Calculations on 4H-SnS2 with LDA yield a ΔEf of -0.50 eV atom⁻¹. As measured, SnS2 (P-3m1) has a formation enthalpy of -154 kJ/mol (298 K).
Calculations on Lu2CoAl8 in P4/mmm with PET-OMat-S (machine-learned potential) yield a ΔEf of -0.43 eV atom⁻¹.
With PBE+rVV10L, we obtain for IrWO5 in Amm2 (remark: doubtful: it includes the strain energy of another functional's geometry) a ΔEf of -1.40 eV atom⁻¹.
With rVV10, we obtain for wurtzite ZnS in P6_3mc (hexagonal wurtzite as starting point) (remark: doubtful: it includes the strain energy of another functional's geometry) a ΔEf of -0.92 eV atom⁻¹. As measured, ZnS (cubic, F-43m) has a formation enthalpy of -205.2 kJ/mol, or -1.063 eV/atom (298 K).
Calculations on Ga2S2Te in I4_1md with PET-MAD-S 1.6 (machine-learned potential) yield a ΔEf of -0.73 eV atom⁻¹.
With PBEsol, we obtain for PbCaZr2O6 in I-42m a ΔEf of -2.96 eV atom⁻¹.
Calculations on OsRu3P8 in C2/m with PBE (remark: doubtful: it includes the strain energy of another functional's geometry) yield a ΔEf of -0.60 eV atom⁻¹.
Calculations on AgScO2 in P4/mmm with PBE+D3(BJ) yield a ΔEf of -1.64 eV atom⁻¹.
Calculations on ordered In0.5GaAl0.5O3 in Cm with PBE+D3(BJ) (remark: doubtful: it includes the strain energy of another functional's geometry) yield a ΔEf of -1.98 eV atom⁻¹.
With PBEsol, we obtain for CdMgPt4 in P-6 a ΔEf of -0.40 eV atom⁻¹.
Calculations on ordered CuAlS1.5Se0.5 in C2 with PBEsol yield a ΔEf of -0.78 eV atom⁻¹.
Calculations on Al5C3N in P6_3mc with PBE (remark: doubtful: it includes the strain energy of another functional's geometry) yield a ΔEf of -0.37 eV atom⁻¹.
With PBE, we obtain for YSbSe3 in Immm a ΔEf of -0.79 eV atom⁻¹.
With PBE, we obtain for W2Fe21C6 in Fm-3m a ΔEf of 0.01 eV atom⁻¹.
With PET-OMat-S (machine-learned potential), we obtain for FeCo2 in P-3m1 a ΔEf of 0.04 eV atom⁻¹.
Calculations on ordered In0.75Ga0.25N in Amm2 with MS2 (remark: doubtful: it includes the strain energy of another functional's geometry) yield a ΔEf of -0.05 eV atom⁻¹.
With PBE, we obtain for a sheet of In3Se2S a ΔEf of -0.52 eV atom⁻¹.
Calculations on BeHfSi in P63/mmc with WC yield a ΔEf of -0.69 eV atom⁻¹.
Calculations on ordered Ga0.75Al0.25P0.5Sb0.5 in Amm2 with PBE yield a ΔEf of -0.24 eV atom⁻¹.
Calculations on Ge2BiSb3Se8 in R3m with PET-OMAD-S (machine-learned potential) (remark: doubtful: it includes the strain energy of another functional's geometry) yield a ΔEf of -0.25 eV atom⁻¹.
Calculations on PbGeAs2 in R3m with PBE+D3(BJ)+SOC (remark: doubtful: it includes the strain energy of another functional's geometry) yield a ΔEf of 0.18 eV atom⁻¹.
With MACE-MPA-0 (machine-learned potential), we obtain for Sc2O2Se in I4/mmm a ΔEf of -2.98 eV atom⁻¹.
With WC, we obtain for PbSnBi2 in P-6m2 (remark: doubtful: it includes the strain energy of another functional's geometry) a ΔEf of 0.18 eV atom⁻¹.
With rSCAN, we obtain for SnReSe4 in P2/m (remark: doubtful: it includes the strain energy of another functional's geometry) a ΔEf of -0.24 eV atom⁻¹.